Simulation summary

Q: What does DFT-r2SCAN give for interstitial Au (Au_i) in rhombohedral YOF [R-3m] (remark: the guest may have taken a host atom's site)?
A: The Bader charge of the Au atom (defect charge -1) is -0.61 e.

Task: estimate the CCSD(T)//ωB97X-D3(BJ) result for the gas-phase protolysis TiCp(OH)Cl2 + H2O → TiCp(OH)2Cl + HCl (remark: the same calculation in ωB97M-V missed its lab check on transition metals' reaction enthalpies).
Answer: reaction enthalpy at 298 K 32.4 kJ/mol